Simulation summary

Stillinger-Weber (force field) gives CdZnHg2Se3Te [Cm] a V/N of 28.0 Å³/atom.

GAM gives a neutral Ta vacancy in Ti2TaRu4Al [R3m] (32-atom cell) an average DOS within approximately ±0.4 eV of the Fermi level of 0.569 states/eV per atom.

HISS predicts that rhenium substituting for silver (ReAg) in delafossite silver indium oxide [R3̄m] (1/7 substitution) (remark: doubtful: differences from other cells or methods may come from unequal k-meshes, smearings or other settings) has a largest on-site spin moment of 2.375 μB.

MS-PBEl predicts that a neutral magnesium vacancy (VMg) (site 1 of 2) in Mg₂HfSnO₆ [R3] (cell size N_atoms = 40) has a net spin magnetisation per cell of 2 μB and a largest on-site spin moment of 0.267 μB.